Task: estimate the PET-MAD-S 1.6 (machine-learned potential) result for SrPbZrTiO6 (Pmm2, No. 25) (+3% uniaxial strain along [001]).
Answer: volume 14 Å³/atom

Q: What does PBE+U give for Cs2AuScCl6 (P-3m1, No. 164)?
A: The calculated band gap is 2.2 eV.

Task: estimate the GFN1-xTB (tight binding) result for SnSi7C8 (R3m, No. 160) (+2% uniaxial strain along [11-20], other dimensions held).
Answer: calculated smallest direct gap 2.508 eV

Q: What does optB88-vdW give for Rb2K3Cl5 (C2/m) (-1.2% biaxial strain in the (010) plane)?
A: The calculated band gap is 5.2 eV.